According to WC, AlInGa2N2As2 (Pc) (2 + 2 superlattice) has an electronic density of states near the Fermi level (within about 0.4 eV) of 0.128 states/eV per atom.
At the PBE level, a free-standing 2D crystal of PtSSe (180°-twisted bilayer, Se-on-S stacking) shows a calculated minimum direct band gap of 1.016 eV.